formula; symmetry; case; theory; remark; result
As2InB3N6; P3m1; at 8 GPa; r²SCAN; -; density of states N(E) averaged over approximately EF ± 0.4 eV 0.240 states/eV per atom
Sn4SeTe7; P3m1; -; PBEsol; -; density of states N(E) averaged over approximately EF ± 0.4 eV 0.548 states/eV per atom
Ta4BC; P4/mcc; -; PBEsol; -; "density of states N(E) averaged over approximately EF ± 0.4 eV 0.433 states/eV per atom; ΔE vs. I422 order -14.25 meV per atom"
In3Cu5O4; Cm; at 7.5 GPa; r²SCAN; doubtful; density of states N(E) averaged over approximately EF ± 0.4 eV 0.161 states/eV per atom
ZrTiSn2S8; P2/m; +1.6% biaxial strain in the (001) plane; PBE+D3(BJ); -; "density of states N(E) averaged over approximately EF ± 0.4 eV 0.177 states/eV per atom; energy difference ΔE with respect to the unstrained lattice 4.448 meV per atom; mean biaxial stress (tension positive) 2.149 GPa"
C14 Ru2Y; -; -; PBEsol; -; density of states N(E) averaged over approximately EF ± 0.4 eV 1.097 states/eV per atom
Ta5ZrC6; P-3m1; -; revPBE; -; density of states N(E) averaged over approximately EF ± 0.4 eV 0.299 states/eV per atom
Mo3NbS8; Imm2; +0.8% biaxial strain in the (010) plane; LDA; doubtful; density of states N(E) averaged over approximately EF ± 0.4 eV 0.239 states/eV per atom
PdPt8Fe7; Cmmm; -; AM05; -; "density of states N(E) averaged over approximately EF ± 0.4 eV 0.821 states/eV per atom; spin polarization around the Fermi energy -32.94 %; largest local magnetic moment (spin contribution) 3.000 μB"
CoFeSi4; Imma; -; WC; -; density of states N(E) averaged over approximately EF ± 0.4 eV 0.587 states/eV per atom
FeNi5O6; C2/m; +1% biaxial strain in the (001) plane; PBE; "not the ground state; doubtful"; "density of states N(E) averaged over approximately EF ± 0.4 eV 0.593 states/eV per atom; spin polarization around the Fermi energy -49.97 %"
Cd13Fe; C2/m; -; r²SCAN; -; "density of states N(E) averaged over approximately EF ± 0.4 eV 0.322 states/eV per atom; spin polarization around the Fermi energy -13.97 %; largest local magnetic moment (spin contribution) 2.637 μB"
Bi3Cu2Au; P-3m1; on the lattice of AuCu2Sn3; PBEsol; -; density of states N(E) averaged over approximately EF ± 0.4 eV 0.384 states/eV per atom
Al9Pt2; P21/c; -; PBE; -; density of states N(E) averaged over approximately EF ± 0.4 eV 0.272 states/eV per atom
Ag3CdNiSe4; P-43m; spins alternating (111) planes; PBE; -; "density of states N(E) averaged over approximately EF ± 0.4 eV 0.727 states/eV per atom; largest local magnetic moment (spin contribution) 0.723 μB"
PdSe2; Pa-3; +4.5% biaxial strain in the (001) plane, other dimensions held; vdW-DF-cx; -; density of states N(E) averaged over approximately EF ± 0.4 eV 0.600 states/eV per atom
Mo2WNbS8; Pmm2; -2% uniaxial strain along [100]; PBE; doubtful; density of states N(E) averaged over approximately EF ± 0.4 eV 0.231 states/eV per atom
FeSrO2; P4/mmm; spins alternating (110) planes; WC; doubtful; density of states N(E) averaged over approximately EF ± 0.4 eV 0.398 states/eV per atom
Fe2CuSr3O6; P4/mmm; -; r²SCAN+rVV10; -; "density of states N(E) averaged over approximately EF ± 0.4 eV 0.155 states/eV per atom; spin polarization around the Fermi energy -24.36 %; largest local magnetic moment (spin contribution) 3.252 μB"
Pb2Si6C7Ge; P3m1; -2.4% biaxial strain in the (0001) plane; GFN1-xTB (tight binding); -; "density of states N(E) averaged over approximately EF ± 0.4 eV 0.218 states/eV per atom; energy difference ΔE with respect to the unstrained lattice 17.19 meV per atom; mean biaxial stress (tension positive) -8.519 GPa"
Ni3CoSi8; Pmmm; +2.4% uniaxial strain along [001]; PBEsol; doubtful: the k-mesh, or the interpolation on it, may be too coarse; density of states N(E) averaged over approximately EF ± 0.4 eV 0.201 states/eV per atom
Mn5Si3-type Y5Si3; -; -; PBEsol; -; density of states N(E) averaged over approximately EF ± 0.4 eV 0.677 states/eV per atom
Hf5WN6; P4/mmm; -; PBE; -; density of states N(E) averaged over approximately EF ± 0.4 eV 0.368 states/eV per atom
W2Ta2GeSi7; Imm2; -; PBEsol; -; density of states N(E) averaged over approximately EF ± 0.4 eV 0.258 states/eV per atom
NaSbSTe; Pmm2; -; r²SCAN; -; density of states N(E) averaged over approximately EF ± 0.4 eV 0.175 states/eV per atom
Ni8GeSi3; Imm2; -; PBEsol; -; density of states N(E) averaged over approximately EF ± 0.4 eV 0.508 states/eV per atom
Cr4MgSe8; R3m; -; PBE; -; "density of states N(E) averaged over approximately EF ± 0.4 eV 0.419 states/eV per atom; spin polarization around the Fermi energy 73.70 %; largest local magnetic moment (spin contribution) 2.896 μB"
Co4B3; C2/c; +0.5% uniaxial strain along [100]; PBEsol; -; "density of states N(E) averaged over approximately EF ± 0.4 eV 0.929 states/eV per atom; spin polarization around the Fermi energy -19.18 %; largest local magnetic moment (spin contribution) 0.252 μB; energy difference ΔE with respect to the unstrained lattice 0.237 meV per atom; applied uniaxial stress (σ > 0 for tension) 1.725 GPa"
SiZrCrN3; P3m1; -; AM05; -; "density of states N(E) averaged over approximately EF ± 0.4 eV 0.274 states/eV per atom; largest local magnetic moment (spin contribution) 2.398 μB"
β-MoTe2; -; +1.5% biaxial strain in the (001) plane; PBE+D3(BJ); -; "density of states N(E) averaged over approximately EF ± 0.4 eV 0.379 states/eV per atom; energy difference ΔE with respect to the unstrained lattice 5.173 meV per atom; mean biaxial stress (tension positive) 2.296 GPa"
Ti4CdMgO8; F-43m; -; PBEsol; -; "density of states N(E) averaged over approximately EF ± 0.4 eV 0.554 states/eV per atom; spin polarization around the Fermi energy 10.03 %; largest local magnetic moment (spin contribution) 0.369 μB"
Ru2CoNiSi8; C2/m; -; LDA; -; density of states N(E) averaged over approximately EF ± 0.4 eV 0.242 states/eV per atom